First-principles data

CH3C(CH2)N_ads → CH3C(CH)N_ads + H_ads on silicon-terminated Mo3Si(110) was studied in rev-vdW-DF2 (remark: this method missed its lab check), where its activation barrier from the adsorbed reactant equals 0.89 eV.

Within optB88-vdW//rev-vdW-DF2, the conversion of surface-bound SiCl2OC(CH3)(CHC(CH3)(O)) to surface-bound SiClOC(CH3)(CHC(CH3)(O)) plus one Cl adatom on the silicon-terminated (011) face of MnP-type RhSi (b the shortest axis, c the longest) (remark: the same calculation in rev-vdW-DF2 missed its lab check) is found to have an activation barrier from the adsorbed reactant of 0.20 eV.

Within optB88-vdW//rev-vdW-DF2, the bond-breaking step CH3CH2OH* → CH2CH2OH* + H* on fluorine-precovered iridium (111), 11.6 F nm⁻² (1.03 nm² cell) (remark: the same calculation in rev-vdW-DF2 missed its lab check on clean surfaces' barriers) is found to have an activation barrier from the adsorbed reactant of 0.61 eV, a reverse activation barrier from the separately adsorbed products of 0.65 eV and an energy of the transition state less that on the clean surface, both relative to the gas of -1.56 eV.

Within rev-vdW-DF2, SiH2Br2_ads → SiHBr2_ads + H_ads on silicon-terminated TaSi2(10-12) (remark: this method missed its lab check; it probably has a faster way to split) is found to have an activation barrier from the adsorbed reactant of 0.03 eV and an energy of the transition state relative to the gas-phase reactant of -0.96 eV.

Within r²SCAN+rVV10//rev-vdW-DF2, the reaction CHC* → C2* + H* on Ru(10-11) (remark: the same calculation in rev-vdW-DF2 missed its lab check) is found to have an activation barrier from the adsorbed reactant of 1.44 eV.

the reaction Al(N(CH3)2)2(CH3)* → Al(N(CH3)2)2* + CH3* on Al-terminated γ-TiAl(110) was studied in RPBE//rev-vdW-DF2 (remark: the saddle has no imaginary mode on a rigid slab), where its activation barrier from the adsorbed reactant equals 0.76 eV and its energy of the transition state relative to the gas-phase reactant equals -0.46 eV.

Within RPBE//rev-vdW-DF2, the dissociation of adsorbed SiHF2 into adsorbed SiF2 and H on the Ni/Si-terminated NiSi(111) surface is found to have an activation barrier from the adsorbed reactant of 0.45 eV.

the transformation of surface-bound MoO2(NH2)Br2 into surface-bound MoO2(HBr)(NH)Br on the Mo/N-terminated (001) facet of β-phase Mo2N was studied in rev-vdW-DF2 (remark: this method missed its lab check; the top lies below the separated reactants or products), where its activation barrier from the adsorbed reactant equals 1.54 eV.